DFT results

optB88-vdW gives InRhTe2 in R-3m a ΔHf of -0.18 eV/atom.
PBEsol+D3(BJ) gives Ga3AlP2Bi2 in P3m1 (remark: doubtful: it includes the strain energy of another functional's geometry) a ΔHf of -0.03 eV/atom.
SevenNet-l3i5 (machine-learned potential) gives B2CSe in I-42d a ΔHf of 0.01 eV/atom.
rVV10 gives SnMo3Se2Te6 in P3m1 a ΔHf of -0.16 eV/atom.
DFT-PBEsol predicts that AlInGaBSb2As2 in Pm has a ΔHf of 0.04 eV/atom.
PET-MAD-S 1.6+D3(BJ) (machine-learned potential) gives Cd5ZnSeS3Te2 in Cm a ΔHf of -0.73 eV/atom.
SevenNet-0 (machine-learned potential) predicts that Hf2TiRu3Fe3Ge3 in Imm2 has a ΔHf of -0.51 eV/atom.
RPA@r2SCAN predicts that Rb2PtSe2 in Immm has a ΔHf of -1.05 eV/atom.
hybrid DFT (HSE06) gives Cr2MoIr6Zn3 in Cmmm a ΔHf of -0.09 eV/atom.
DFT (LDA) predicts that titanium ditelluride (TiTe2) in P63/mmc (remark: doubtful: it includes the strain energy of another functional's geometry) has a ΔHf of -0.59 eV/atom. As measured, TiTe2 (P-3m1) has a formation enthalpy of -50.9 kcal/mol.
DFT (r2SCAN) predicts that Hf2CuAs4 in P-4m2 has a ΔHf of -0.68 eV/atom.
DFT-PBEsol predicts that NaTlCaS2 in C2/m has a ΔHf of -1.19 eV/atom.